Calculated properties

sapphire (alumina), point defect Fe_i, charge +3, spin 1/2, about Ci symmetry, nucleus: Al with 6 O at 1.80 to 2.10 Å, 2.85 Å from the atom with the most spin, mean of 2 alike, the lower in isotropic coupling's size of 2 such; PBEsol on HSE06 geometries (remark: the isotropic part lacks core polarization); isotropic ²⁷Al hyperfine coupling a 3.12 MHz; axial ²⁷Al hyperfine coupling b (A∥ = a + 2b) 1.07 MHz
2H-aluminum nitride, point defect P_N, charge +1, spin 1/2, about C3v symmetry, nucleus: Al with 4 N at 1.86 to 1.92 Å, 4.79 Å from the atom with the most spin, mean of 3 alike; HSE06 (remark: the isotropic part lacks core polarization); isotropic ²⁷Al hyperfine coupling a 3.76 MHz; axial ²⁷Al hyperfine coupling b (A∥ = a + 2b) 1.43 MHz